Calculated properties

When Ba6AgSe2I3 [C2/m] is calculated with r²SCAN+rVV10, the nearest neighbours (Ba–Se) is 3.27 Å, the nearest neighbours (Ag–Ba) is 3.29 Å and the nearest neighbours (Ba–I) is 3.57 Å. When BNa2O3Rb [Pmmn] is calculated with r2SCAN, the mean Bader charge (Rb) is 0.83 e, the mean Bader charge (Na) is 0.87 e, the mean Bader charge (B) is 2.37 e and the mean Bader charge (O) is -1.64 e. When Cu2HfSc [Fm-3m] is calculated with r2SCAN, the interband ε2 (3 eV) is 9.8 and the interband ε2 (5 eV) is 7.8. We ran r2SCAN on Mg5Ag2Ga5 [C2/m] and found that its electrons per atom (filled shells, Ag 4d) is 9.8, its band centre from the Fermi level (filled shells, Ag 4d) is -5.81 eV, its electrons per atom (filled shells, Ga 4s) is 1.5, its band centre from the Fermi level (filled shells, Ga 4s) is -6.40 eV, its electrons per atom (filled shells, Ga 4p) is 2.9 and its band centre from the Fermi level (filled shells, Ga 4p) is -3.06 eV. When Cs2NpBr2Cl4 [I4/mmm] is calculated with r²SCAN+U, the sizes of spin moments (with spin-orbit coupling, Np) is 2.74 μB. When ScTaTi2 [P4/mmm] is calculated with r2SCAN, the plasma frequency is 2.92 eV, the rms Fermi velocity is 2.42 ×10⁵ m/s, the resistivity times mean free path is 15.1 ×10⁻¹⁶ Ω m², the lowest plasma frequency is 2.88 eV, the highest plasma frequency is 3.02 eV and the resistivity times mean free path along best axis is 15.0 ×10⁻¹⁶ Ω m². When BaTcH9 [P63/mmc] is calculated with HSE06, the calculated least direct gap is 4.50 eV and the calculated band gap with spin-orbit coupling is 4.43 eV. We ran r2SCAN on La2Pd6Si [P-3m1] and found that its interband ε2 (0.5 eV) is 44, its interband ε2 (0.75 eV) is 30, its interband ε2 (1 eV) is 18, its interband ε2 (1.25 eV) is 18, its interband ε2 (1.5 eV) is 18 and its interband ε2 (2 eV) is 20.